DFT results

1. trigonal CdO2Zn [P3m1], -1.5% [0001] uniaxial strain: GGA-PBEsol ΔE vs. the undeformed cell 1.068 meV/atom, uniaxial stress (tension positive) -1.554 GPa
2. cubic niobium iron antimonide [F-43m], shear strain of +6.75% between the [001] and [110] directions: GGA-PBEsol ΔE vs. the undeformed cell 17.75 meV/atom, shear stress σs 4.944 GPa
3. NiAs-type PtSb [P63/mmc], +2% biaxial strain in the (0001) plane, other dimensions held: PET-OMAD-S (machine-learned potential) ΔE vs. the undeformed cell 13.29 meV/atom, average in-plane normal stress (+ tensile, − compressive) 4.913 GPa
4. MoSTe [R3m], +2.4% biaxial strain in the (0001) plane: rev-vdW-DF2 ΔE vs. the undeformed cell 14.61 meV/atom, average in-plane normal stress (+ tensile, − compressive) 4.376 GPa
5. γ-Si3N4 [Fd-3m], -1% biaxial strain in the (001) plane: GGA-PBE ΔE vs. the undeformed cell 3.157 meV/atom, average in-plane normal stress (+ tensile, − compressive) -5.926 GPa
6. Ru2PtNiGe4 [Pm], +1.6% biaxial strain in the (001) plane, other dimensions held: GGA-PBE ΔE vs. the undeformed cell 8.250 meV/atom, average in-plane normal stress (+ tensile, − compressive) 5.469 GPa
7. WMoS3Se [P3m1], +1% biaxial strain in the (0001) plane, other dimensions held: PBE+D3(BJ) ΔE vs. the undeformed cell 2.858 meV/atom, average in-plane normal stress (+ tensile, − compressive) 2.691 GPa
8. marcasite-type ruthenium diarsenide [Pnnm], +1.5% [010] uniaxial strain: RPBE ΔE vs. the undeformed cell 3.596 meV/atom, uniaxial stress (tension positive) 4.553 GPa
9. t-zirconia, -1.5% biaxial (001) strain at constant perpendicular cell length: rev-vdW-DF2 ΔE vs. the undeformed cell 10.00 meV/atom, average in-plane normal stress (+ tensile, − compressive) -9.309 GPa
10. tetragonal AuNi2TiZn2 [P4mm], under biaxial strain of -0.8% in the (100) plane: PET-OMAD-S (machine-learned potential) ΔE vs. the undeformed cell -0.030 meV/atom, average in-plane normal stress (+ tensile, − compressive) 0.124 GPa
11. Pb2ZrTiO6 [Amm2], +2% uniaxial strain along [010]: PET-OMat-S (machine-learned potential) ΔE vs. the undeformed cell 2.319 meV/atom, uniaxial stress (tension positive) 2.690 GPa
12. TiAl2 [Cmmm], +1.5% uniaxial strain along [001]: MEAM (force field) ΔE vs. the undeformed cell 1.392 meV/atom, uniaxial stress (tension positive) 1.844 GPa
13. hexagonal N6Nb2Ta3V [P-6], +1% [0001] uniaxial strain: PET-OMAD-S (machine-learned potential) ΔE vs. the undeformed cell 1.765 meV/atom, uniaxial stress (tension positive) 5.226 GPa
14. trigonal CdS8Zn7 [P3m1], shear strain of +3.6% between the [0001] and [1-100] directions: Stillinger-Weber (force field) ΔE vs. the undeformed cell 1.999 meV/atom, shear stress σs 0.888 GPa
15. tetragonal C2HfZr [P4/mmm], +1% uniaxial deformation along [001], cell otherwise fixed: SevenNet-0 (machine-learned potential) ΔE vs. the undeformed cell 2.035 meV/atom, uniaxial stress (tension positive) 4.968 GPa
16. cotunnite strontium fluoride, shear strain of +2.4% between the [001] and [010] directions: revPBE+D3(BJ) ΔE vs. the undeformed cell 0.258 meV/atom, shear stress σs 0.256 GPa
17. cubic C4SiSn3 [P-43m], under biaxial strain of +0.8% in the (001) plane: SevenNet-l3i5 (machine-learned potential) ΔE vs. the undeformed cell 1.087 meV/atom, average in-plane normal stress (+ tensile, − compressive) 1.470 GPa
18. F8SnTi, two-dimensional structure, biaxially strained in plane by +2%: GGA-PBE ΔE vs. the undeformed cell 7.751 meV/atom, mean normal membrane stress (tension positive) 1.899 N/m
19. Cr4S3OBr4, sheet, +2% biaxial strain in its plane: PET-OMat-S (machine-learned potential) ΔE vs. the undeformed cell 6.707 meV/atom, mean normal membrane stress (tension positive) 1.877 N/m
20. B2 AuZn [Pm-3m], -2.4% biaxial strain in the (001) plane: GGA-PBEsol (remark: doubtful) ΔE vs. the undeformed cell 3.645 meV/atom
21. MgZnO2 [R-3m], +1% uniaxial strain along [1-100]: rigid-ion Morse (force field) ΔE vs. the undeformed cell 0.770 meV/atom, uniaxial stress (tension positive) 2.647 GPa
22. trigonal MoSiSn [P3212], -3% biaxial (0001) strain at constant perpendicular cell length: r²SCAN+D3(BJ) ΔE vs. the undeformed cell 39.91 meV/atom, average in-plane normal stress (+ tensile, − compressive) -14.37 GPa
23. zinc-blende BP [F-43m], +3% biaxial strain in the (001) plane: GFN1-xTB (tight binding) ΔE vs. the undeformed cell 21.56 meV/atom, average in-plane normal stress (+ tensile, − compressive) 9.233 GPa
24. trigonal GaInP2 [P3m1], +1.6% [0001] uniaxial strain: LDA ΔE vs. the undeformed cell 2.589 meV/atom, uniaxial stress (tension positive) 2.401 GPa
25. Ga4Al2SbPAs4 [C2], -2% biaxial strain in the (001) plane: PET-MAD-S 1.6+D3(BJ) (machine-learned potential) ΔE vs. the undeformed cell 6.286 meV/atom, average in-plane normal stress (+ tensile, − compressive) -2.243 GPa
26. ZrSnSSe3, sheet, +1.2% uniaxial strain along a shortest lattice vector: GGA-PBE ΔE vs. the undeformed cell 0.988 meV/atom, uniaxial stress (tension positive) 0.636 N/m
27. tetragonal Ag2AlGaS4 [I-4], under biaxial strain of +0.8% in the (001) plane: PET-OMAD-S (machine-learned potential) ΔE vs. the undeformed cell 0.553 meV/atom, average in-plane normal stress (+ tensile, − compressive) 0.523 GPa
28. indium phosphide, -1% [111] uniaxial strain: Vashishta (force field) ΔE vs. the undeformed cell 0.745 meV/atom, uniaxial stress (tension positive) -0.937 GPa
29. tetragonal Br2CuLi [P-4m2], under biaxial strain of -1.5% in the (001) plane: r²SCAN+D3(BJ) ΔE vs. the undeformed cell 0.801 meV/atom, average in-plane normal stress (+ tensile, − compressive) -0.378 GPa
30. Al5BN6 [R3], +2.4% uniaxial strain along [0001]: GGA-PBEsol ΔE vs. the undeformed cell 5.631 meV/atom, uniaxial stress (tension positive) 8.081 GPa
31. tetragonal AgInTe2 [P-421m], under biaxial strain of +3% in the (100) plane: GGA-PBE ΔE vs. the undeformed cell 6.688 meV/atom, average in-plane normal stress (+ tensile, − compressive) 1.139 GPa
32. monoclinic Cl8HfZr [P2], under biaxial strain of +1.5% in the (001) plane: rev-vdW-DF2 ΔE vs. the undeformed cell 1.285 meV/atom, average in-plane normal stress (+ tensile, − compressive) 0.495 GPa